Relaxed structures from a DFT study of Ti on In's site near the interface of amorphous HfO2 on amorphous In3GaZn2O8

They can include metastable forms and reference structures, such as a clean host or a free molecule. Learned potentials proposed many of the starting structures, and made any amorphous part.

A periodic cell (Ga10Hf40In29O160TiZn20, charge +1), relaxed in HSE06:
260
Lattice="11 0 0 0 11 0 0 0 26.6804" pbc="T T T"
O 8.209 1.416 0.019
O 4.327 5.747 0.309
In 1.725 9.219 0.29
O 4.582 0.1 0.608
O 3.487 8.275 0.707
Ti 9.778 1.659 0.786
Ga 0.79 4.036 0.769
O 10.504 5.396 0.919
Zn 4.896 1.907 1.16
O 0.366 7.816 1.157
O 7.479 9.875 1.322
O 7.026 5.292 1.399
Zn 6.865 7.34 1.431
O 8.809 7.387 1.594
O 0.474 2.527 1.839
In 9.627 9.401 1.761
O 0.772 10.221 1.926
O 1.905 5.019 1.979
In 4.778 9.559 1.991
In 3.663 6.519 2.074
Zn 7.265 0.523 2.27
O 9.38 0.519 2.323
In 1.745 1 2.444
Zn 5.896 4.128 2.383
In 8.869 5.289 2.354
Ga 0.718 6.436 2.383
O 6.365 2.278 2.536
O 3.471 2.18 2.556
O 5.365 7.656 2.739
O 9.167 3.273 2.852
O 3.099 10.406 3.107
O 2.118 7.312 3.242
Zn 3.011 3.884 3.35
O 4.608 5.062 3.425
O 5.801 10.719 3.504
O 10.49 5.971 3.663
In 1.519 9.17 3.736
Zn 4.286 0.874 3.902
O 10.216 9.145 3.86
Zn 7.74 2.525 3.966
In 10.927 3.529 4.054
O 0.65 1.368 4.306
O 7.886 5.665 4.259
In 9.935 0.166 4.497
In 5.738 6.603 4.667
In 9.192 7.418 4.661
O 1.804 4.029 4.809
O 7.238 8.128 4.841
O 8.006 0.714 4.859
In 6.61 9.964 5.311
O 3.453 1.351 5.526
O 7.042 3.121 5.689
O 9.765 3.72 5.714
O 3.807 6.924 5.673
O 1.801 9.239 5.768
Ga 8.054 4.694 5.889
In 1.519 1.171 6.29
In 2.581 5.298 6.272
O 4.715 9.733 6.307
O 6.287 5.536 6.358
O 10.652 0.064 6.495
O 9.858 7.937 6.538
Ga 3.338 8.48 6.538
Ga 4.237 0.417 6.936
In 7.616 1.454 6.927
Zn 5.482 3.604 6.899
Zn 0.274 9.18 6.983
O 7.442 10.395 7.171
O 5.558 1.581 7.397
O 3.811 4.271 7.517
O 8.765 5.334 7.496
O 0.989 5.541 7.509
In 10.55 3.998 7.708
O 2.705 0.285 7.91
O 0.83 2.271 7.941
Ga 9.123 7.069 7.947
O 9.06 2.308 8.074
Zn 6.361 6.062 8.185
O 2.829 8.112 8.269
In 10.283 0.585 8.569
O 7.51 7.591 8.73
O 6.319 4.082 8.812
O 0.455 9.774 8.855
Zn 1.46 6.741 9.006
In 7.019 9.694 9.074
O 10.384 7.033 9.292
Zn 5.416 1.339 9.423
Zn 2.106 1.948 9.387
In 2.598 9.789 9.534
In 4.298 4.472 9.568
O 5.003 10.404 9.555
O 7.281 1.245 9.727
O 9.025 10.049 9.723
In 8.004 3.359 9.756
O 10.018 4.237 9.803
O 5.265 6.418 9.837
O 3.972 2.46 9.891
O 2.651 5.665 10.258
Ga 10.483 8.809 10.262
O 10.415 1.201 10.522
O 2.305 0.45 10.743
O 1.306 8.05 10.706
Ga 9.783 5.91 10.784
In 6.997 7.07 10.984
In 3.777 7.184 11.139
O 6.632 9.086 11.146
O 1.638 2.966 11.193
O 7.993 5.275 11.162
In 8.514 0.582 11.252
O 9.146 7.668 11.331
O 3.563 9.151 11.533
Ga 5.152 10.135 11.528
In 10.599 3.029 11.591
Zn 0.748 0.382 11.849
O 8.503 2.707 11.767
In 3.558 1.92 11.93
O 4.04 4.071 12.104
In 2.026 4.786 12.109
O 10.789 9.688 12.087
O 5.417 0.883 12.218
O 10.865 5.235 12.166
O 5.406 6.752 12.548
In 1.313 8.322 12.785
Zn 8.035 4.217 12.899
O 8.055 10.7 13.024
In 9.116 8.798 13.092
O 10.824 1.513 13.159
O 2.599 6.601 13.163
Ga 4.973 5.097 13.27
O 2.616 1.006 13.564
O 5.2 9.858 13.671
O 6.385 4.087 13.798
O 10.694 7.491 13.86
O 1.23 3.935 13.95
Zn 5.871 8.054 13.979
O 7.729 7.751 14.112
Hf 6.366 0.408 14.208
Zn 3.372 10.368 14.332
O 9.188 4.602 14.411
Hf 10.967 5.58 14.367
Zn 9.795 0.731 14.7
Hf 1.193 2.035 14.681
O 2.231 8.768 14.657
O 4.32 5.299 15.007
O 5.214 1.916 15.096
Hf 3.141 6.999 15.342
O 8.086 0.433 15.392
O 0.501 10.956 15.402
Zn 8.29 6.712 15.572
O 10.443 2.442 15.655
O 4.9 7.976 15.675
Hf 5.823 3.888 15.768
O 1.489 5.918 15.808
O 2.47 2.365 16.229
O 5.877 10.758 16.188
O 10.013 5.946 16.252
O 3.13 10.706 16.297
O 7.486 2.796 16.384
Hf 9.253 3.86 16.424
O 6.962 5.435 16.388
Hf 1.377 9.737 16.675
Hf 4.352 1.199 16.844
O 7.655 7.928 17.075
Hf 5.83 8.927 17.2
Hf 7.796 0.906 17.313
O 4.668 3.383 17.345
O 2.501 7.82 17.272
O 10.81 8.282 17.39
O 0.152 4.105 17.588
Hf 0.656 6.406 17.627
O 9.485 10.671 17.68
Hf 2.029 3.301 17.907
O 9.261 2.068 18.235
O 8.649 4.646 18.213
O 5.951 1.259 18.322
Hf 7.089 6.008 18.351
O 5.324 7.379 18.427
Hf 9.056 8.795 18.352
O 4.52 9.885 18.534
O 7.239 10.019 18.532
O 1.298 10.663 18.49
O 3.37 1.876 18.683
O 2.195 5.17 18.702
O 0.905 2.132 19.136
Hf 10.496 0.556 19.231
O 5.995 4.791 19.344
Hf 5.247 2.98 19.431
Hf 10.07 3.665 19.413
Hf 3.64 8.14 19.377
O 10.711 5.874 19.5
O 8.363 7.169 19.498
O 1.531 7.719 19.762
O 10.027 9.464 20.027
Hf 5.917 10.698 20.033
Hf 2.503 0.674 20.101
O 6.827 2.394 20.508
Hf 1.559 5.767 20.619
O 3.651 6.542 20.63
O 4.517 1.018 20.732
O 9.825 1.937 20.692
O 8.727 4.482 20.715
O 2.74 9.713 20.753
O 5.104 9.026 20.91
O 0.64 0.179 21.016
O 0.485 3.992 21.04
O 4.295 3.652 21.136
Hf 9.345 6.318 21.111
Hf 0.746 9.061 21.185
O 7.347 10.623 21.404
O 2.301 1.893 21.759
O 0.144 6.975 21.885
Hf 7.537 3.428 21.968
Hf 0.297 2.143 22.079
O 8.095 7.586 22.09
Hf 4.424 5.467 22.19
O 6.448 5.137 22.379
O 2.296 5.607 22.515
Hf 4.165 2.141 22.643
Hf 3.953 9.12 22.599
Hf 8.245 9.492 22.648
O 2.002 8.556 22.842
O 10.26 9.383 22.845
O 8.921 5.34 23.046
O 4.272 0.041 23.147
O 6.236 2.276 23.25
O 8.972 2.54 23.243
O 4.818 7.31 23.22
O 4.096 4.036 23.627
O 0.476 0.715 23.74
O 0.473 3.246 23.826
Hf 7.294 6.517 23.755
Hf 1.373 6.835 23.794
O 7.227 8.6 24.195
O 8.621 10.84 24.337
Hf 9.759 4.2 24.506
O 3.227 1.877 24.598
Hf 7.578 1.718 24.653
Hf 10.59 10.18 24.685
O 3.92 9.159 24.792
O 10.982 5.855 24.913
O 5.794 5.802 24.998
O 2.838 6.276 25.025
O 6.203 0.248 25.24
O 7.947 3.623 25.246
O 0.595 8.411 25.238
Hf 4.085 0.102 25.254
Hf 1.183 1.874 25.264
O 8.455 6.324 25.439
Hf 3.808 4.304 25.584
Hf 4.524 7.348 25.555
O 2.114 0.011 25.951
Hf 7.342 9.727 25.958
O 10.508 3.072 26.223
O 9.362 9.12 26.198
O 10.722 0.582 26.321
O 2.109 3.501 26.278
Zn 6.724 4.641 26.297
Hf 10.071 7.079 26.332
O 5.222 3.212 26.48
O 6.077 8.265 26.565

A periodic cell (Ga10Hf40In29O160TiZn20, charge +1), relaxed in HSE06:
260
Lattice="11 0 0 0 11 0 0 0 26.6804" pbc="T T T"
O 4.327 5.767 0.32
In 1.734 9.203 0.272
O 4.889 0.066 0.597
O 3.489 8.265 0.723
Ti 9.742 1.618 0.768
Ga 0.762 4.032 0.785
O 10.467 5.364 0.896
O 0.406 7.745 1.114
Zn 5.016 1.908 1.16
O 7.025 5.271 1.413
Zn 6.871 7.31 1.414
O 7.498 9.833 1.392
O 8.819 7.367 1.553
O 0.515 2.464 1.788
In 9.623 9.384 1.768
O 0.723 10.149 1.906
In 1.873 0.912 2.015
O 1.883 5.002 2
In 4.838 9.517 1.974
In 3.657 6.503 2.102
O 9.379 0.525 2.297
Zn 7.261 0.47 2.375
In 8.886 5.266 2.358
Ga 0.729 6.44 2.412
O 3.519 2.148 2.481
O 6.441 2.288 2.53
Zn 5.936 4.132 2.477
O 5.382 7.617 2.744
O 9.22 3.243 2.806
O 3.106 10.387 2.967
Zn 3.012 3.812 3.324
O 2.123 7.328 3.259
O 4.588 5.037 3.447
O 5.773 10.695 3.54
O 10.467 6.013 3.655
In 1.527 9.211 3.712
Zn 4.211 0.828 3.873
O 10.202 9.136 3.857
Zn 7.81 2.522 3.964
In 10.979 3.377 4.024
O 7.868 5.631 4.238
O 0.691 1.303 4.264
In 9.969 0.155 4.483
In 5.74 6.585 4.678
In 9.197 7.41 4.669
O 8.025 0.686 4.824
O 1.819 3.99 4.791
O 7.242 8.102 4.86
In 6.611 9.941 5.323
O 3.467 1.326 5.521
O 7.058 3.102 5.672
O 9.783 3.684 5.664
O 3.809 6.91 5.674
O 1.816 9.266 5.745
Ga 8.072 4.673 5.867
In 2.585 5.269 6.249
In 1.525 1.144 6.257
O 4.72 9.714 6.321
O 6.3 5.513 6.358
O 10.649 0.052 6.496
O 9.872 7.933 6.541
Ga 3.334 8.47 6.528
Ga 4.247 0.406 6.937
In 7.629 1.44 6.904
Zn 5.496 3.591 6.895
Zn 0.287 9.178 6.974
O 7.455 10.386 7.166
O 5.572 1.571 7.391
O 3.821 4.26 7.506
O 8.797 5.322 7.458
O 0.998 5.519 7.492
In 10.559 3.976 7.678
O 2.712 0.279 7.908
O 0.838 2.254 7.92
Ga 9.134 7.055 7.94
O 9.063 2.302 8.059
Zn 6.361 6.054 8.18
O 2.81 8.107 8.254
In 10.291 0.581 8.561
O 7.519 7.574 8.722
O 6.325 4.078 8.809
O 0.458 9.767 8.851
Zn 1.459 6.724 8.989
In 7.029 9.684 9.072
O 10.393 7.022 9.287
Zn 5.427 1.338 9.416
Zn 2.118 1.933 9.365
In 2.594 9.781 9.53
O 5.02 10.4 9.548
In 4.297 4.467 9.558
O 7.29 1.243 9.729
In 8.01 3.348 9.748
O 9.029 10.043 9.722
O 10.018 4.23 9.788
O 5.262 6.416 9.831
O 3.978 2.454 9.885
O 2.649 5.659 10.251
Ga 10.485 8.801 10.256
O 10.416 1.197 10.515
O 2.305 0.445 10.739
O 1.311 8.047 10.706
Ga 9.781 5.901 10.776
In 6.994 7.061 10.982
In 3.77 7.181 11.134
O 6.641 9.08 11.148
O 1.64 2.962 11.185
O 7.992 5.268 11.159
In 8.52 0.576 11.254
O 9.147 7.66 11.323
O 3.572 9.149 11.52
Ga 5.158 10.133 11.519
In 10.601 3.025 11.58
Zn 0.746 0.378 11.843
O 8.507 2.703 11.766
In 3.553 1.916 11.922
O 4.037 4.068 12.102
In 2.023 4.782 12.105
O 10.783 9.685 12.082
O 5.414 0.879 12.217
O 10.862 5.229 12.161
O 5.399 6.752 12.546
In 1.303 8.319 12.783
Zn 8.03 4.21 12.896
O 8.054 10.701 13.03
In 9.105 8.794 13.082
O 10.82 1.509 13.156
O 2.588 6.598 13.163
Ga 4.967 5.097 13.268
O 2.613 1.008 13.565
O 5.195 9.86 13.679
O 6.381 4.093 13.803
O 1.224 3.933 13.947
O 10.684 7.487 13.855
Zn 5.86 8.053 13.981
O 7.72 7.753 14.111
Hf 6.355 0.414 14.207
Zn 3.365 10.37 14.333
O 9.181 4.599 14.412
Hf 10.958 5.577 14.361
Zn 9.784 0.732 14.699
Hf 1.184 2.034 14.678
O 2.222 8.772 14.65
O 4.31 5.305 15.004
O 5.204 1.925 15.1
Hf 3.125 7.002 15.339
O 8.071 0.454 15.394
O 0.489 10.957 15.406
Zn 8.279 6.721 15.575
O 10.436 2.447 15.658
O 4.884 7.98 15.681
Hf 5.809 3.901 15.77
O 1.477 5.913 15.809
O 2.457 2.369 16.232
O 10.001 5.954 16.248
O 5.866 10.772 16.198
O 3.12 10.711 16.302
O 7.473 2.812 16.395
Hf 9.245 3.866 16.424
O 6.942 5.452 16.391
Hf 1.368 9.744 16.683
Hf 4.335 1.214 16.845
O 7.635 7.941 17.078
Hf 5.808 8.937 17.204
Hf 7.773 0.921 17.316
O 4.65 3.397 17.347
O 2.469 7.825 17.262
O 10.789 8.293 17.394
O 0.136 4.117 17.593
Hf 0.639 6.418 17.622
O 9.461 10.691 17.683
Hf 2.013 3.316 17.905
O 9.244 2.085 18.242
O 8.637 4.665 18.211
O 5.928 1.274 18.332
Hf 7.077 6.021 18.353
O 5.307 7.395 18.443
Hf 9.035 8.814 18.351
O 4.497 9.896 18.546
O 7.215 10.031 18.541
O 1.278 10.678 18.497
O 3.352 1.894 18.69
O 2.177 5.181 18.712
O 0.889 2.148 19.139
Hf 10.475 0.576 19.235
O 5.98 4.807 19.343
Hf 5.225 3.001 19.44
Hf 10.052 3.684 19.418
Hf 3.635 8.155 19.409
O 10.698 5.89 19.507
O 8.346 7.191 19.505
O 1.526 7.739 19.776
O 10.011 9.488 20.02
Hf 5.886 10.715 20.033
Hf 2.477 0.698 20.104
O 6.812 2.424 20.505
Hf 1.54 5.786 20.624
O 4.492 1.037 20.746
O 9.812 1.96 20.7
O 8.707 4.511 20.712
O 3.635 6.549 20.651
O 2.714 9.742 20.77
O 5.063 9.042 20.931
O 0.615 0.204 21.029
O 0.467 4.003 21.055
Hf 9.319 6.344 21.12
O 4.286 3.683 21.157
Hf 0.718 9.083 21.185
O 7.304 10.639 21.413
O 2.279 1.923 21.759
O 0.119 6.996 21.887
Hf 7.502 3.474 21.964
Hf 0.283 2.171 22.088
O 8.055 7.596 22.108
Hf 4.394 5.491 22.224
O 6.415 5.186 22.396
O 2.265 5.628 22.532
Hf 3.903 9.17 22.618
Hf 4.136 2.155 22.659
Hf 8.19 9.503 22.662
O 1.96 8.587 22.846
O 10.21 9.393 22.827
O 8.887 5.345 23.051
O 4.251 0.063 23.179
O 6.204 2.326 23.234
O 8.934 2.575 23.238
O 4.749 7.376 23.271
O 4.052 4.05 23.648
O 0.554 0.673 23.798
O 0.422 3.242 23.849
Hf 7.282 6.54 23.789
Hf 1.355 6.863 23.801
O 7.226 8.618 24.25
O 8.594 10.867 24.305
Hf 9.713 4.228 24.537
Hf 7.552 1.733 24.616
O 3.174 1.855 24.596
Hf 10.519 10.19 24.667
O 10.954 5.896 24.903
O 3.78 9.229 24.878
O 5.765 5.833 25.007
O 2.812 6.315 25.048
O 6.176 0.258 25.117
O 0.604 8.493 25.246
Hf 4.111 0.152 25.315
Hf 1.159 1.903 25.3
O 7.928 3.597 25.3
O 8.443 6.257 25.453
Hf 3.79 4.339 25.603
Hf 4.491 7.392 25.576
Hf 7.311 9.807 26.02
O 10.464 3.044 26.229
O 9.318 9.12 26.188
O 10.753 0.548 26.313
O 2.071 3.559 26.258
Zn 6.687 4.643 26.309
O 5.198 3.194 26.433
Hf 10.043 7.082 26.355
O 2.284 0.273 26.454
O 8.199 1.256 26.638
O 6.058 8.308 26.59

A periodic cell (Ga10Hf40In29O160TiZn20, net moment 1 μB), relaxed in HSE06:
260
Lattice="11 0 0 0 11 0 0 0 26.6804" pbc="T T T"
O 4.327 5.78 0.326
In 1.733 9.214 0.26
O 4.984 0.057 0.561
O 3.497 8.282 0.723
Ga 0.769 4.033 0.762
Ti 9.674 1.706 0.858
O 10.469 5.369 0.904
Zn 5.025 1.902 1.144
O 0.452 7.725 1.092
O 7.026 5.311 1.424
Zn 6.904 7.381 1.418
O 7.423 9.733 1.449
O 8.858 7.376 1.573
O 0.507 2.491 1.828
In 9.601 9.421 1.786
In 1.868 0.915 1.941
O 0.697 10.161 1.887
O 1.896 5.009 1.981
In 4.861 9.525 1.964
In 3.655 6.519 2.105
Zn 7.239 0.449 2.34
O 9.268 0.453 2.433
Zn 5.931 4.141 2.446
In 8.889 5.25 2.352
Ga 0.73 6.431 2.404
O 3.513 2.142 2.453
O 6.425 2.294 2.53
O 9.187 3.207 2.792
O 5.381 7.623 2.752
O 3.097 10.391 2.928
Zn 3.005 3.813 3.287
O 2.116 7.329 3.271
O 4.587 5.036 3.441
O 5.759 10.71 3.552
O 10.475 5.984 3.653
In 1.518 9.223 3.693
Zn 4.184 0.83 3.852
O 10.236 9.111 3.878
Zn 7.78 2.472 3.969
In 10.976 3.345 4.001
O 7.878 5.63 4.239
O 0.662 1.287 4.292
In 9.932 0.136 4.494
In 5.75 6.584 4.664
In 9.209 7.398 4.656
O 1.821 3.979 4.769
O 7.997 0.682 4.918
O 7.254 8.105 4.864
In 6.61 9.942 5.325
O 3.451 1.314 5.513
O 7.057 3.101 5.684
O 9.791 3.682 5.654
O 3.81 6.902 5.673
O 1.819 9.277 5.739
Ga 8.081 4.662 5.858
In 2.583 5.256 6.221
In 1.509 1.119 6.25
O 4.716 9.706 6.322
O 6.304 5.519 6.352
O 10.63 0.028 6.512
O 9.876 7.909 6.542
Ga 3.328 8.463 6.516
Ga 4.237 0.401 6.92
In 7.613 1.428 6.936
Zn 5.497 3.594 6.877
Zn 0.284 9.164 6.964
O 7.424 10.367 7.199
O 5.553 1.568 7.396
O 3.821 4.256 7.491
O 8.795 5.302 7.463
O 1.006 5.501 7.487
In 10.561 3.962 7.667
O 2.712 0.274 7.912
O 0.834 2.237 7.919
Ga 9.137 7.035 7.938
O 9.062 2.297 8.069
Zn 6.361 6.048 8.173
O 2.809 8.099 8.248
In 10.289 0.568 8.562
O 7.527 7.553 8.736
O 6.324 4.076 8.808
O 0.458 9.753 8.853
Zn 1.464 6.713 8.977
In 7.021 9.659 9.085
O 10.398 7.009 9.286
Zn 5.416 1.32 9.412
Zn 2.121 1.917 9.356
In 4.295 4.46 9.539
In 2.598 9.771 9.525
O 5.008 10.387 9.57
O 7.281 1.247 9.732
In 8.01 3.348 9.747
O 9.025 10.033 9.732
O 10.023 4.222 9.788
O 5.261 6.41 9.829
O 3.975 2.45 9.884
O 2.652 5.647 10.246
Ga 10.489 8.791 10.254
O 10.415 1.187 10.516
O 2.307 0.434 10.739
O 1.315 8.032 10.703
Ga 9.788 5.891 10.774
In 6.996 7.045 10.983
In 3.77 7.169 11.134
O 1.641 2.952 11.182
O 7.998 5.257 11.162
O 6.634 9.063 11.156
In 8.515 0.572 11.251
O 9.152 7.65 11.323
O 3.565 9.136 11.536
Ga 5.154 10.121 11.534
In 10.602 3.017 11.578
Zn 0.747 0.373 11.843
O 8.508 2.696 11.767
In 3.554 1.91 11.919
O 4.037 4.057 12.109
In 2.025 4.771 12.102
O 10.79 9.677 12.079
O 5.415 0.873 12.222
O 10.866 5.221 12.161
O 5.402 6.741 12.546
In 1.315 8.315 12.778
Zn 8.039 4.202 12.903
O 8.056 10.692 13.027
In 9.113 8.787 13.079
O 10.827 1.506 13.157
O 2.592 6.587 13.158
Ga 4.968 5.088 13.272
O 2.62 1.005 13.564
O 5.204 9.852 13.676
O 6.387 4.09 13.803
O 1.23 3.926 13.947
O 10.694 7.483 13.852
Zn 5.868 8.044 13.981
O 7.728 7.743 14.106
Hf 6.361 0.412 14.211
Zn 3.374 10.367 14.332
O 9.193 4.591 14.414
Hf 10.968 5.573 14.364
O 2.235 8.768 14.64
Zn 9.793 0.73 14.702
Hf 1.194 2.028 14.683
O 4.317 5.303 15.007
O 5.214 1.925 15.102
Hf 3.13 7.001 15.34
O 8.078 0.459 15.391
O 0.498 10.952 15.398
Zn 8.29 6.722 15.578
O 10.447 2.443 15.661
O 4.892 7.977 15.678
Hf 5.821 3.902 15.777
O 1.484 5.91 15.808
O 2.466 2.373 16.233
O 10.01 5.953 16.245
O 5.871 10.769 16.191
O 3.128 10.715 16.293
O 7.485 2.815 16.393
Hf 9.26 3.866 16.433
O 6.951 5.456 16.39
Hf 1.378 9.741 16.684
Hf 4.347 1.213 16.851
O 7.645 7.943 17.073
O 2.472 7.83 17.248
Hf 5.815 8.937 17.204
Hf 7.789 0.925 17.318
O 4.661 3.397 17.346
O 10.796 8.295 17.388
O 0.149 4.122 17.593
Hf 0.65 6.42 17.63
O 9.473 10.696 17.677
Hf 2.03 3.323 17.909
O 9.255 2.093 18.24
O 8.647 4.67 18.213
O 5.949 1.278 18.331
Hf 7.09 6.028 18.354
O 5.317 7.401 18.442
Hf 9.046 8.819 18.353
O 4.505 9.903 18.536
O 7.225 10.032 18.53
O 1.294 10.682 18.482
O 3.37 1.895 18.686
O 2.189 5.194 18.706
O 0.907 2.149 19.127
Hf 10.494 0.581 19.231
O 5.986 4.814 19.329
Hf 10.064 3.692 19.428
Hf 3.646 8.162 19.423
Hf 5.247 3.003 19.454
O 10.704 5.898 19.504
O 8.355 7.198 19.506
O 1.536 7.746 19.77
O 10.027 9.5 20.007
Hf 5.902 10.709 20.035
Hf 2.503 0.696 20.101
O 6.833 2.452 20.518
Hf 1.547 5.797 20.631
O 4.521 1.044 20.737
O 9.839 1.961 20.698
O 8.722 4.513 20.722
O 3.647 6.558 20.659
O 2.728 9.742 20.764
O 5.073 9.038 20.919
O 0.641 0.206 21.009
O 0.494 4.01 21.032
Hf 9.32 6.35 21.137
O 4.309 3.695 21.163
Hf 0.722 9.093 21.197
O 7.324 10.639 21.394
O 2.308 1.935 21.735
O 0.124 6.997 21.883
Hf 7.507 3.497 21.999
Hf 0.32 2.168 22.082
O 8.063 7.611 22.108
Hf 4.402 5.5 22.241
O 6.421 5.211 22.399
O 2.268 5.644 22.534
Hf 3.912 9.163 22.619
Hf 4.162 2.16 22.669
Hf 8.224 9.522 22.665
O 1.976 8.579 22.834
O 10.238 9.412 22.808
O 8.875 5.357 23.066
O 4.237 0.057 23.151
O 6.213 2.354 23.256
O 8.925 2.604 23.265
O 4.789 7.385 23.275
O 0.594 0.691 23.737
O 4.052 4.058 23.651
O 0.437 3.267 23.813
Hf 7.287 6.579 23.805
Hf 1.358 6.874 23.818
O 7.283 8.649 24.263
O 8.62 10.898 24.265
O 3.212 1.851 24.585
Hf 9.729 4.224 24.558
Hf 7.567 1.719 24.659
Hf 10.529 10.252 24.693
O 10.951 5.915 24.909
O 3.771 9.223 24.863
O 6.162 0.24 25.02
O 5.771 5.829 25.01
O 2.82 6.32 25.043
O 0.601 8.515 25.236
Hf 4.127 0.145 25.294
Hf 1.148 1.918 25.275
O 7.987 3.552 25.405
O 8.439 6.257 25.472
Hf 3.815 4.342 25.614
Hf 4.504 7.401 25.591
Hf 7.324 9.885 26.059
O 10.81 0.592 26.216
O 10.544 3.089 26.186
O 9.319 9.151 26.219
O 2.122 3.531 26.283
Zn 6.731 4.676 26.311
O 5.232 3.213 26.444
Hf 10.042 7.109 26.368
O 2.342 0.282 26.485
O 8.12 1.028 26.634
O 6.068 8.318 26.558
